HSE06 gives S-site N in ordered ZnSe0.25S0.75 in P-43m (atomically ordered alloy) (remark: not checked against measurements) a lowest thermodynamically stable charge state of -1 e.